First-principles data

[rev-vdW-DF2] the reaction Al(CH3)3* + WF6* → Al(CH3)3F* + WF5* on W(110) (remark: this method puts whole depositions too far uphill; an adsorbed state has a lower form, perhaps behind a barrier; a pose with a barely broken bond is lower): ΔEr (each adsorbed species calculated separately) = -1.82 eV
[r²SCAN+rVV10//rev-vdW-DF2] decomposition of surface-bound AlHCl₂ to surface-bound AlCl₂ and hydrogen adatom on Ru(0001) (remark: this method puts whole depositions too far uphill): ΔEr (each adsorbed species calculated separately) = 0.06 eV
[optB88-vdW//rev-vdW-DF2] surface reaction (CH₃)₃CNH_ads → CH₃C(CH₃)NH_ads + CH₃_ads at the N/Ti-terminated (100) surface of TiN (remark: not checked against measurements): ΔEr (each adsorbed species calculated separately) = 0.67 eV
[RPBE//rev-vdW-DF2] the reaction Al(CH3)2(Cp)* → Al(CH3)2* + (Cp)* on Al-terminated RuAl(100) (remark: this method puts whole depositions too far uphill): ΔEr (each adsorbed species calculated separately) = -0.16 eV
[rev-vdW-DF2//r²SCAN+rVV10] a-SiO₂ (4.1 Si-CH₃/nm²), reaction Mo(CO)6 → Mo(CO)5* + CO, 1.45 nm² cell (remark: not checked against measurements; may include the release of crowding strain; one patch of a glass that a learned potential made; the slab may have a lower form): reaction energy with the products still adsorbed, referenced to the separated reactants = 0.61 eV, overall energy change of reaction from isolated reactants to isolated products = 0.79 eV, desorption energy E_des of the gas-phase product = 0.18 eV
[rev-vdW-DF2] elementary step SiH₃N(CH₃)₂* + * → N(CH₃)₂* + SiH₃* on Si-terminated Mo₃Si(110) (remark: not checked against measurements): ΔEr (each adsorbed species calculated separately) = 0.44 eV
[rev-vdW-DF2] C6* (chain) → CCCC* + C2* on Rh(111), chain-C6: a chain of bare carbon atoms (remark: not checked against measurements): ΔEr (each adsorbed species calculated separately) = 0.32 eV
[rev-vdW-DF2//r²SCAN+rVV10] amorphous HfO2 with 6.7 OH per nm², reaction [C2H3O2]* + Ru(tmm)(CO)3 → [C2H3O2]Ru(tmm)(CO)2* + CO (Ru(tmm)(CO)3 = tricarbonyl(trimethylenemethane)ruthenium) at a full inhibitor layer of acetic acid (bound by AcOH + OH* → C2H3O2* + H2O; 6.7 per nm²), less one molecule per cell,, 1.19 nm² cell (remark: not checked against measurements; one patch of a glass that a learned potential made): reaction energy with the products still adsorbed, referenced to the separated reactants = 0.65 eV, overall energy change of reaction from isolated reactants to isolated products = 0.81 eV
[rev-vdW-DF2] the reaction TiBr4* + SiCl3* → TiBr3* + SiBrCl3* on Si-terminated TiSi(210) (axes b < c < a) (remark: this method puts whole depositions too far uphill): ΔEr (each adsorbed species calculated separately) = 1.55 eV
[r²SCAN+rVV10//rev-vdW-DF2] elementary step *SiClN(C(CH₃)(NCH(CH₃)₂))(CH(CH₃)₂) → *iPr-amd + *SiCl on CoSi(100) (Co/Si-terminated), iPr-amd: N,N'-diisopropylacetamidinate (remark: not checked against measurements; the slab's lower magnetic state isn't used): ΔEr (each adsorbed species calculated separately) = -0.27 eV
[optB88-vdW//r²SCAN+rVV10] amorphous TiO2 with 4.1 OH per nm², reaction OH* + Hacac → acac* + H2O (Hacac = acetylacetone (enol)), 1.46 nm² cell (remark: not checked against measurements; one patch of a glass that a learned potential made): reaction energy with the products still adsorbed, referenced to the separated reactants = -1.31 eV, overall energy change of reaction from isolated reactants to isolated products = -0.11 eV, reaction energy from the separated reactants to the separated products, with the surface annealed = -0.49 eV, desorption energy E_des of the gas-phase product = 1.19 eV
[RPBE//rev-vdW-DF2] decomposition of surface-bound CH₃CH₂C(O)CCCHCHCH to surface-bound CH₃CH₂C(O)CCCHCHC and hydrogen adatom on Mo(321) (remark: not checked against measurements): ΔEr (each adsorbed species calculated separately) = -0.58 eV